Computed values

With r2SCAN meta-GGA, we obtain for InAs (F4̄3m, no. 216) (in shear on (111) along [-1-12], other stresses relaxed) a normal strain εn across the shear plane at γ = 1.4% of 0.0 %, a normal strain εn across the shear plane at γ = 3.5% of 0.0 %, a normal strain εn across the shear plane at γ = 7% of 0.1 %, a normal strain εn across the shear plane at γ = 10.5% of 0.2 %, a normal strain εn across the shear plane at γ = 14% of 0.4 % and a normal strain εn across the shear plane at γ = 17.5% of 0.8 %. With r2SCAN meta-GGA, we obtain for MoP (P-6m2) (WC-type structure, in shear on (0001) along [2-1-10], other stresses relaxed) (remark: past the first instability in r2SCAN) a normal strain εn across the shear plane at γ = 24.5% of 2.7 %, a normal strain εn across the shear plane at γ = 28% of 3.4 % and a normal strain εn across the shear plane at γ = 31.5% of 4.1 %.